* V2CSe2 (R-3m): r²SCAN+rVV10 V 3d partial density of states at the Fermi level per eV per V atom 0.39, C 2p partial density of states at the Fermi level per eV per C atom 0.043, Se 4p partial density of states at the Fermi level per eV per Se atom 0.11